Relaxed structures from a DFT study of a free-standing (111) film of 3 cation layers cut from polar orthorhombic (Pca21) Hf0.5Zr0.5O2; polar axis c, Hf and Zr in alternate planes, 1×2 cell, with 1 × (O²⁻ added on the positive face and O²⁻ taken off on the negative face) per 91 Å² cell

They can include metastable forms, forms that only their symmetry keeps from distorting, and reference structures, such as a clean host or a free molecule. Many lattices were held, and may come from another functional. Learned potentials proposed many of the starting structures, and made any amorphous part.

A film (12 Hf, 48 O and 12 Zr atoms), relaxed in r2SCAN+rVV10:
72
Lattice="7.1419 0 0 7.0829 12.7104 0 0 0 22.3" pbc="T T F"
O 9.082 10.995 7.002
O 4.522 6.392 7.346
O 3.389 2.84 7.418
O 12.299 11.921 7.363
O 8.669 5.69 7.453
O 7.202 8.781 7.489
O 0.423 0.447 7.558
Zr 7.252 11.108 7.936
O 6.85 2.755 8.02
Zr 3.464 4.861 8.126
O 10.468 8.857 8.15
Hf 5.529 1.083 8.262
Zr 1.848 1.781 8.263
Hf 8.759 7.651 8.301
Zr 5.371 8.013 8.271
Hf 10.583 10.997 8.254
Hf 7.22 4.634 8.626
O 3.43 0.378 8.764
O 6.914 6.661 8.994
O 5.589 9.991 9.099
O 8.998 3.714 9.23
O 5.146 4.574 9.282
O 8.589 11.132 9.439
O 9.904 6.386 9.56
O 6.237 0.027 9.716
O 4.706 2.07 10.146
O 8.262 8.417 10.18
O 1.643 1.391 10.328
O 5.076 7.766 10.318
O 10.826 10.998 10.531
O 7.201 4.601 10.708
Zr 3.597 0.443 10.959
Zr 7 6.843 11.092
Zr 5.29 3.676 11.232
Hf 12.383 9.733 11.184
Zr 8.924 10.083 11.179
Hf 8.855 3.322 11.327
Hf 0.113 0.199 11.438
O 3.372 4.53 11.43
Hf 10.639 6.659 11.421
O 6.916 10.86 11.507
O 6.975 2.254 11.911
O 10.526 8.724 11.906
O 5.399 5.906 12.139
O 9.107 12.169 12.1
O 5.203 0.112 12.223
O 8.623 6.429 12.177
O 6.53 8.417 12.336
O 3.109 2.071 12.374
O 8.338 3.969 13.178
O 8.703 9.894 13.233
O 11.963 10.303 13.326
O 5.272 3.623 13.397
O 7.307 0.34 13.648
O 10.581 6.727 13.601
Zr 7.095 2.426 14.052
Zr 10.528 8.873 14.118
Zr 12.454 12.194 14.143
Hf 5.05 5.561 14.176
Zr 8.785 5.706 14.18
Hf 6.898 8.948 14.24
Hf 8.843 11.661 14.217
Hf 3.526 2.373 14.318
O 3.407 0.176 14.418
O 8.459 7.774 14.735
O 5.253 7.945 14.816
O 5.393 1.588 14.949
O 3.377 4.523 14.9
O 6.893 5.385 14.905
O 6.934 10.895 14.952
O 1.654 2.198 15.059
O 10.009 10.372 15.298

A film (12 Hf, 48 O and 12 Zr atoms), relaxed in r2SCAN+rVV10:
72
Lattice="7.1419 0 0 7.0829 12.7104 0 0 0 22.2" pbc="T T F"
O 5.844 0.265 6.979
O 8.693 5.67 7.249
O 3.557 2.532 7.327
O 4.404 6.664 7.341
O 7.067 8.801 7.346
O 11.915 10.514 7.293
O 8.699 12.395 7.253
O 7.202 2.57 7.771
Zr 6.609 11.446 7.97
Zr 1.948 1.591 8.055
Zr 3.496 5.085 8.056
Hf 8.531 7.666 8.149
Zr 5.13 8.502 8.066
O 10.068 9.015 8.103
Hf 5.301 1.708 8.175
Hf 10.119 11.129 8.177
Hf 7.349 4.567 8.427
O 5.283 4.189 8.71
O 3.643 0.313 8.773
O 6.891 6.545 8.869
O 9.124 3.713 9.061
O 8.364 10.998 9.274
O 6.376 0.2 9.435
O 9.863 6.38 9.429
O 5.864 10.015 9.374
O 8.208 8.342 10.092
O 1.701 1.365 10.154
O 4.673 2.109 10.197
O 4.97 7.806 10.162
O 10.7 10.937 10.341
O 7.182 4.546 10.518
Zr 3.583 0.405 10.9
Zr 6.944 6.841 10.902
Zr 8.805 10.047 11.035
Hf 8.908 3.305 11.132
Zr 5.354 3.701 11.197
O 3.432 4.537 11.208
Hf 12.314 9.726 11.203
Hf 0.118 0.205 11.269
Hf 10.596 6.701 11.287
O 6.879 10.923 11.551
O 7.008 2.239 11.773
O 10.452 8.731 11.838
O 5.379 5.907 12.001
O 8.575 6.395 12.017
O 9.091 12.161 11.965
O 5.213 0.074 12.071
O 6.499 8.416 12.219
O 3.051 2.06 12.287
O 8.365 3.953 13
O 8.667 9.885 13.127
O 5.286 3.615 13.258
O 11.92 10.277 13.314
O 7.324 0.364 13.537
O 10.539 6.72 13.454
Zr 7.126 2.434 13.92
Zr 8.761 5.679 14.007
Zr 10.415 8.854 14.026
Zr 12.485 12.208 14.023
Hf 5.041 5.612 14.062
Hf 6.849 8.943 14.123
Hf 8.819 11.655 14.096
Hf 3.519 2.368 14.205
O 3.411 0.147 14.29
O 8.42 7.761 14.595
O 3.393 4.524 14.748
O 5.253 7.834 14.684
O 5.398 1.584 14.804
O 6.892 5.321 14.757
O 6.905 10.902 14.842
O 1.661 2.224 14.965
O 9.906 10.338 15.221

A film (12 Hf, 48 O and 12 Zr atoms), relaxed in r2SCAN+rVV10:
72
Lattice="7.1419 0 0 7.0829 12.7104 0 0 0 22.3" pbc="T T F"
O 8.439 3.469 6.997
O 4.615 6.37 7.288
O 0.903 0.138 7.372
O 8.807 5.952 7.414
O 12.233 12.031 7.425
O 3.762 2.607 7.641
O 7.12 8.895 7.554
Zr 3.428 4.867 8.03
O 10.488 8.951 7.96
Zr 1.725 1.871 8.103
Zr 5.37 7.94 8.248
Zr 7.004 11.305 8.174
Hf 8.756 7.758 8.312
Hf 5.146 1.329 8.398
Hf 7.365 4.545 8.416
O 6.766 2.536 8.537
Hf 10.841 10.949 8.571
O 6.951 6.605 8.928
O 3.394 0.258 8.997
O 8.762 10.79 9.121
O 5.084 4.567 9.244
O 12.58 10.047 9.169
O 9.126 3.866 9.313
O 10.02 6.511 9.513
O 13.482 12.702 9.571
O 8.219 8.377 10.234
O 1.592 1.46 10.327
O 4.641 2.023 10.299
O 5.133 7.782 10.324
O 7.201 4.617 10.644
O 10.796 10.97 10.672
Zr 7.003 6.777 11.039
Zr 3.452 0.477 11.091
Zr 5.327 3.743 11.157
Zr 8.881 10.054 11.169
Hf 8.821 3.363 11.312
Hf 12.386 9.673 11.323
Hf 7.195 0.279 11.4
Hf 10.637 6.633 11.412
O 6.92 10.848 11.351
O 3.381 4.534 11.497
O 6.929 2.289 11.913
O 10.493 8.686 11.931
O 5.41 5.883 12.122
O 8.974 12.16 12.052
O 5.192 0.092 12.194
O 8.633 6.415 12.165
O 2.969 2.069 12.445
O 6.515 8.375 12.397
O 8.262 3.989 13.197
O 8.657 9.902 13.217
O 11.955 10.305 13.321
O 5.241 3.59 13.401
O 7.271 0.348 13.641
O 10.598 6.707 13.633
Zr 7.063 2.417 14.05
Hf 5.021 5.479 14.147
Zr 12.432 12.21 14.136
Zr 8.767 5.706 14.167
Zr 10.484 8.851 14.159
Hf 8.789 11.647 14.217
Hf 3.473 2.369 14.349
Hf 6.871 8.933 14.293
O 3.367 0.153 14.353
O 8.479 7.791 14.749
O 3.331 4.488 14.909
O 6.851 5.466 14.899
O 5.181 8.084 14.911
O 5.35 1.563 14.957
O 6.902 10.904 14.956
O 1.606 2.188 15.092
O 9.948 10.381 15.303
